Computed values

Rb2K2ZnBi2 in R-3m
functional: r²SCAN
mean atomic volume: 46.7 Å3/atom

ecandrewsite (TiZnO3), -0.5% strain applied along the [0001] axis
functional: HSE06
calculated minimum direct band gap: 4.868 eV
directionally averaged hole effective mass (harmonic mean): 1.348 m0
strain energy per atom: 0.256 meV/atom
uniaxial normal stress (compression negative): -1.144 GPa
measured: unstrained TiZnO3 (R-3): band gap 3.1 eV